Computed values

1. Ag2CdSnSe3S (space group Cm, No. 8), V_Sn: r2SCAN+rVV10 with HSE06 band edges number of unpaired electrons in the +2 charge state 0.00, number of unpaired electrons in the +1 charge state 1, number of unpaired electrons in the 0 charge state 0.00
2. ZnMoO4 (space group P-1), neutral O vacancy, site 2i at 0.26 0.87 0.76, O-rich: DFT (r2SCAN) E_f 4.68 eV
3. SrP3 (110) surface (space group C2/m, No. 12), outermost layer Sr, subsurface P: DFT (r2SCAN) azimuthally averaged tensile surface stress 0.6 N/m
4. sapphire (Al2O3), Y_Al-Y_Al associate: hybrid DFT (HSE06) net spin magnetic moment m_s at defect charge +2 2 Bohr magnetons, net spin magnetic moment m_s at defect charge +1 1 Bohr magnetons, net spin magnetic moment m_s at defect charge 0 0 Bohr magnetons, net spin magnetic moment m_s at defect charge -1 1 Bohr magnetons
5. Ba2Si3O8 (001) surface (space group P21, No. 4), outermost layer O, subsurface Ba, from the bulk band edges: DFT (r2SCAN) VBM depth below vacuum 5.58 eV
6. LaTa3O9 (space group Pnma, No. 62), V_O, Wyckoff position 8d at (0.03, 0.03, 0.16), chemical potential limit that minimizes the defect formation energy: r2SCAN with HSE06 band edges formation energy (charge +2, Fermi level at VBM) -6.52 eV, formation energy (charge 0, Fermi level at VBM) 0.71 eV
7. Li4P2S6 (space group P-3m1), As on S's site, site 6i at 0.23 0.77 0.24, in the growth that favours it most: r2SCAN with HSE06 band edges formation energy with the Fermi level at midgap 1.61 eV
8. monoclinic Ga2O3, Sn_Ga-S_O associate: hybrid DFT (HSE06) pair binding energy for Fermi energy at mid-gap (> 0 is attractive) -0.18 eV, pair binding energy for Fermi energy at the conduction band edge (> 0 is attractive) -0.18 eV, pair binding energy for neutral pair from neutral constituents (> 0 is attractive) -0.18 eV
9. CdSnP2 chalcopyrite, Sb_Sn: r2SCAN+rVV10 with HSE06 band edges transition level ε(1+/0) measured from the VBM 1.18 eV, transition level ε(1+/0) measured down from the CBM 0.02 eV
10. RbMgCl3 (10-10) surface (space group P63/mmc, No. 194), outermost layer 2 Cl, subsurface RbMg2Cl, from the bulk band edges: r2SCAN+rVV10 VBM depth below vacuum 7.27 eV
11. ordered Hg0.2Cd0.8Se (01-120) surface (space group R3m, No. 160), outermost layer HgCd4Se5, subsurface HgCd4Se5, from the bulk band edges: r2SCAN+rVV10 conduction band minimum below the vacuum level 5.30 eV
12. rutile TiO2, Pt_Ti: r2SCAN with HSE06 band edges ZPL (e⁻ capture at q = +1) 2.59 eV, lattice reorganization energy λ (e⁻ capture, initial q = +1) 0.50 eV, ⟨ħω⟩ (e⁻ capture, initial q = +1) 82 meV, lower-bound Huang-Rhys factor for capture of an electron by the defect with charge +1 6.1, classical barrier for nonradiative electron capture in the +1 charge state 2.17 eV, photoluminescence peak energy for radiative recombination of a conduction-band electron with the defect in charge state +1 2.09 eV
13. RbCuO (110) surface (space group I4/mmm, No. 139), outermost layer 2 Rb, subsurface CuO2: DFT (r2SCAN) azimuthally averaged tensile surface stress 0.6 N/m
14. MoO2F2 (space group Cmcm, No. 63): r2SCAN+rVV10 E_exf 23.7 meV/Å², exfoliation energy per atom 73 meV atom⁻¹, monolayer ionization energy 9.29 eV, single-layer electron affinity 5.99 eV
15. KTlPbO2 (space group C2/m, No. 12): r2SCAN+rVV10 distance to the convex hull 55 meV atom⁻¹, E_coh 3.58 eV atom⁻¹, ρ 6.99 g/cm3, formation energy per atom including spin-orbit coupling -1.108 eV atom⁻¹
16. A-site-ordered BaLaMn2O6: r2SCAN+U NN Mn–O separation 1.94 Å, NN La–O separation 2.66 Å, NN Ba–O separation 2.77 Å
17. filled beta-manganese Mo3Co2N, Rh as a dilute alloying solute: DFT (r2SCAN) (remark: it replaces Co; with a chemical potential of 0.0 eV for the replaced atom) solution enthalpy referenced to the pure solute element -0.60 eV
18. CdSiN2 (010) surface (space group Pna21, No. 33), outermost layer N, subsurface CdSi, from the bulk band edges: DFT (r2SCAN) VBM depth below vacuum 5.76 eV
19. Cu2BeSiSe4 (space group I-42m), Al on Be's site, in the growth that favours it most: r2SCAN with HSE06 band edges formation energy with the Fermi level at midgap 0.82 eV
20. ZrSiO4 (space group I41/amd), Fe migration by the interstitial mechanism, zircon-type, charge +3, unpaired electrons: 5: DFT (r2SCAN) E_mig along [0 0 1] 0.34 eV, E_m (3D, upper bound) 1.66 eV
21. Ba3Sc2O7 (103) surface (space group I4/mmm, No. 139), outermost layer O, subsurface Ba and ScO: DFT (r2SCAN) E_vac − E_F 4.06 eV
22. GaPSeS3 (space group P1, No. 1), V_Se, under the most favorable growth conditions for the defect: r2SCAN with HSE06 band edges formation energy with the Fermi level at midgap 1.51 eV
23. Ge2O3F2 (110) surface (space group P-1, No. 2), outermost layer half a plane of F, subsurface GeF: DFT (r2SCAN) γ_surf 0.59 J/m^2
24. Ag3AsS4 (space group Pmn21, No. 31), Ni_As: r2SCAN with HSE06 band edges transition level ε(1+/0) measured from the VBM 0.49 eV, transition level ε(1+/0) measured down from the CBM 1.07 eV, transition level ε(0/1-) measured from the VBM 0.93 eV, transition level ε(0/1-) measured down from the CBM 0.64 eV, transition level ε(1-/2-) measured from the VBM 1.37 eV, transition level ε(1-/2-) measured down from the CBM 0.20 eV